Computed values

## Pd2AlSn3 (space group Pn-3m, no. 224)
PET-OMAD-S (machine-learned potential) results
polycrystalline shear wave velocity: 1.723 km s⁻¹
Debye characteristic temperature from elastic data: 210.4 K

## LiInF4 (space group Cmmm)
PBEsol results
polycrystalline shear wave velocity: 2.477 km s⁻¹
Debye characteristic temperature from elastic data: 358.1 K

## Mg2CdTeSe2 (space group Cc, no. 9)
PBEsol results
polycrystalline shear wave velocity: 1.808 km s⁻¹
Debye characteristic temperature from elastic data: 197.3 K

## magnesium pyrovanadate (space group C2/m, no. 12)
PBEsol results
polycrystalline shear wave velocity: 3.626 km s⁻¹
Debye characteristic temperature from elastic data: 528.0 K

## Co5Ni (space group P4/mmm, no. 123)
PBEsol results
polycrystalline shear wave velocity: 3.575 km s⁻¹
Debye characteristic temperature from elastic data: 543.4 K

## Sc3Ir3Co3AlIn2 (space group Imm2, no. 44)
PET-OMat-S (machine-learned potential) results
polycrystalline shear wave velocity: 2.608 km s⁻¹
Debye characteristic temperature from elastic data: 347.8 K

## FeCo5Al3Si3 (space group Imm2, no. 44)
MACE-MPA-0 (machine-learned potential) results
polycrystalline shear wave velocity: 4.198 km s⁻¹
Debye characteristic temperature from elastic data: 630.8 K

## SnSi3CGe3 (space group Pm, no. 6)
SevenNet-0 (machine-learned potential) results
polycrystalline shear wave velocity: 2.329 km s⁻¹
Debye characteristic temperature from elastic data: 284.2 K

## Ta4As3P5 (space group P1, no. 1)
PET-OMAD-S (machine-learned potential) results
polycrystalline shear wave velocity: 3.228 km s⁻¹
Debye characteristic temperature from elastic data: 419.5 K

## KNaYScSe4 (space group P2/m, no. 10)
PBEsol results
polycrystalline shear wave velocity: 2.489 km s⁻¹
Debye characteristic temperature from elastic data: 279.1 K

## BeZnCd2SeTe3 (space group Amm2, no. 38)
MACE-MPA-0+D3(BJ) (machine-learned potential) results
polycrystalline shear wave velocity: 1.775 km s⁻¹
Debye characteristic temperature from elastic data: 195.0 K

## CdHg2ZnTe2S2 (space group Cm, no. 8)
Stillinger-Weber (force field) results
polycrystalline shear wave velocity: 1.813 km s⁻¹
Debye characteristic temperature from elastic data: 200.3 K

## Cd2SiGeP2Bi2 (space group C2, no. 5)
LDA results
polycrystalline shear wave velocity: 1.928 km s⁻¹
Debye characteristic temperature from elastic data: 216.7 K

## ZrV2GaN (space group Cmcm)
PET-OMat-S (machine-learned potential) results
polycrystalline shear wave velocity: 3.406 km s⁻¹
Debye characteristic temperature from elastic data: 472.4 K

## AuGeAs2 (space group C2/m, no. 12)
HSE06 results
polycrystalline shear wave velocity: 2.099 km s⁻¹
Debye characteristic temperature from elastic data: 255.7 K

## Cr5S4 (space group I4/m, no. 87)
PBEsol results
remark: not the ground state
polycrystalline shear wave velocity: 3.991 km s⁻¹
Debye characteristic temperature from elastic data: 564.3 K

## LaCuSb (space group P-6m2, no. 187)
HSE06 results
polycrystalline shear wave velocity: 2.673 km s⁻¹
Debye characteristic temperature from elastic data: 301.6 K

## Mg2Cd3ZnO6 (space group C2)
PBEsol results
polycrystalline shear wave velocity: 2.188 km s⁻¹
Debye characteristic temperature from elastic data: 287.0 K

## yttrium orthovanadate (space group Cmcm, no. 63)
PBEsol results
polycrystalline shear wave velocity: 2.999 km s⁻¹
Debye characteristic temperature from elastic data: 405.8 K

## Sc4BiSb3Se4 (space group I4mm, no. 107)
PET-OMat-S (machine-learned potential) results
polycrystalline shear wave velocity: 2.358 km s⁻¹
Debye characteristic temperature from elastic data: 267.2 K

## MgZn2CdSTe3 (space group Pm, no. 6)
PET-MAD-S 1.6+D3(BJ) (machine-learned potential) results
polycrystalline shear wave velocity: 1.901 km s⁻¹
Debye characteristic temperature from elastic data: 208.4 K

## La3Tl3S3Te2Se (space group Cm, no. 8)
PET-OMat-S (machine-learned potential) results
polycrystalline shear wave velocity: 1.562 km s⁻¹
Debye characteristic temperature from elastic data: 160.9 K

## Pd3PtSn4 (space group Pm, no. 6)
MACE-MPA-0 (machine-learned potential) results
polycrystalline shear wave velocity: 1.712 km s⁻¹
Debye characteristic temperature from elastic data: 210.7 K

## Ba2SrCaS4 (space group Cmmm, no. 65)
PBEsol results
polycrystalline shear wave velocity: 2.777 km s⁻¹
Debye characteristic temperature from elastic data: 300.8 K